r2SCAN run on (0001)-oriented ZnRh4Hf2Mg surface [R-3m, rhombohedral], Rh termination above Hf finished: work function Φ = 4.28 eV
r2SCAN run on (101)-oriented CuZr4P surface [P4/mcc, tetragonal], 2 Zr termination above CuP finished: Zr surface-atom displacement along the outward normal, referenced to the slab center = -0.17 Å